First-principles data

| formula | symmetry | system | functional | remark | result |
|---|---|---|---|---|---|
| Ta2Ni5 | Ibam, #72 | (010) slab, d_slab = 10.9 Å | HSE06 | - | work function 4.47 eV |
| Ca2ZnGa6 | C2/m | (110) surface, 5.0 Å film | HSE06 | doubtful | density of states within about 0.2 eV of the Fermi level 0.300 states/eV per atom |